Al2SnO4 (space group Ama2); r²SCAN; density 3.99 g/cm³; energy above competing phases 82 meV/atom; cohesive energy 5.80 eV/atom
ZrMo2Al4 (space group I4/mmm), (110) slab; r²SCAN; surface energy 2.0 J/m²